crystal & symmetry & case & functional & result \\
\hline
Li4SnH4 & I4/m & - & revPBE & electronic density of states near the Fermi level (within about 0.2 eV) 0.153 states/eV per atom \\
MoTaTiW & Pmmn & uniaxial strain ∥ [100]: -3% & PBEsol & electronic density of states near the Fermi level (within about 0.2 eV) 1.001 states/eV per atom; E(ε) − E(0) 11.20 meV/atom; σ (uniaxial, tension positive) -7.452 GPa \\
RhRu2Al3 & P-3m1 & - & WC & electronic density of states near the Fermi level (within about 0.2 eV) 0.532 states/eV per atom \\
MoN$_{2}$Ru & Pnnm & - & PBE & electronic density of states near the Fermi level (within about 0.2 eV) 0.779 states/eV per atom \\